Simulation summary

With ωB97X-D3(BJ), we obtain for the entrance-channel complex of the gas-phase Ta(OH)3I2 + H2O → Ta(OH)4I + HI protolysis (calculated as a singlet) a Ta-I distance (bond that the reaction breaks) of 2.78 Å, a Ta-I Mayer bond order (bond that the reaction breaks) of 0.92, a H-O distance (bond that the reaction breaks) of 0.97 Å, a H-O Mayer bond order (bond that the reaction breaks) of 0.93, a Ta-O distance (bond that the reaction forms) of 2.30 Å and a Ta-O Mayer bond order (bond that the reaction forms) of 0.39.

With ωB97X-D3(BJ), we obtain for the gas-phase ligand-exchange TS for TaI5 + TiCl4 → TaClI4 + TiCl3I (singlet channel, step 1 out of 2) a Ta-I distance (bond that the reaction breaks) of 2.63 Å, a Ta-I Mayer bond order (bond that the reaction breaks) of 1.23, a Ti-Cl distance (bond that the reaction breaks) of 2.16 Å, a Ti-Cl Mayer bond order (bond that the reaction breaks) of 1.16, a Ta-Cl distance (bond that the reaction forms) of 4.13 Å and a Ta-Cl Mayer bond order (bond that the reaction forms) of 0.03.

Calculations on the transition state for the gas-phase silylation reaction TaI5 + SiHCl3 → Ta(SiCl3)I4 + HI (singlet pathway) with ωB97X-D3(BJ) yield a Ta-I distance (breaking bond) of 3.40 Å, a Ta-I Mayer bond order (breaking bond) of 0.37, a H-Si distance (breaking bond) of 1.99 Å, a H-Si Mayer bond order (breaking bond) of 0.11, a Ta-Si distance (forming bond) of 2.69 Å and a Ta-Si Mayer bond order (forming bond) of 0.78.